Within r2SCAN, NdCu2Al (space group No. 62) (element: Li) (remark: 4f levels left out) is found to have an average binding energy per Li atom in the voids of 0.10 eV, a V_avg for Li intercalation of 0.10 V, a ΔV/V_0 on Li insertion of 9.3 %, a lithium atoms accommodated per host formula unit of 0.5 and an energy above competing phases after full Li insertion of 49 meV per atom.